Calculated properties

formula  symmetry  case  theory  remark  magnetic moment [μB per atom]
(101) Rh3Cr2 surface  I4/mmm  7.8 Å thick  PBEsol  doubtful  0.21
(001) AlCo6Fe5 surface  Immm  17.9 Å thick  HSE06  -  2.08
Co4FeCr  P-1  -  r2SCAN  doubtful  0.97
Ni4Pd  -  (100)-oriented slab, parent-cubic {211} orientation, thickness of about 7 Å, with replacement of the outermost nickel by platinum  r2SCAN  -  0.64
FeCo2Al8  Immm  (001) surface, 10.6 Å film  r2SCAN  not the ground state  0.08
(001) FeCa3N3 surface  Cmcm  12.4 Å thick  PBEsol  -  0.36
Rh3Cr  Pm-3m  -  HSE06  doubtful  0.49
(10-10) Pt2Co surface  P-62m  18.9 Å thick  LDA  -  0.90
(100) Ni3Pt5Co2 surface  C2/m  4.1 Å thick  PBEsol+SOC  -  0.84
(101) Al5Pd4Co surface  P4/mmm  8.7 Å thick  HSE12s  -  0.13
(010) SnMnSb2O8 surface  Cmmm  6.8 Å thick  LDA  not the ground state  0.40
MnFe2Co3  Cmmm  -  PBEsol+SOC  -  2.01
TlCrO2Cl2  Pmm2  sheet, 1 layer  HSE06  -  0.50
xenotime-type DyAsO4  -  -  TASK  -  0.83
VHf2S6  R-3  two-dimensional structure, 1 monolayer  HSE06+D3(BJ)  -  0.11
W6Fe7  R-3m  -  r2SCAN  -  1.15
AuPt2  -  (0001)-oriented slab, parent-cubic {111} orientation, thickness of about 14 Å, with replacement of the outermost platinum by nickel  PBEsol  -  0.27
Fe2NiSe4  C2/m  -  BEEF-vdW  -  0.59
CoAuAgSn2  P3m1  (11-20) surface, 8.7 Å film  HSE03  -  0.36
Fe2Ni3Cu  P4/mmm  (110) surface, 7.0 Å film  HSE06  doubtful: the run may have ended in a false, metastable or unconverged electronic or spin state  1.47
Mn2Mg2Te3Se  Fmm2  -  WC  not the ground state  1.25
Mn2LaB2  Fmmm  -  BLYP  -  0.59
FeMnS2  P-4m2  two-dimensional structure, N = 4 layers  rVV10  doubtful  0.25
(101) Ni2PdPtFe2 surface  P4/mmm  5.1 Å thick  HSE06  -  1.54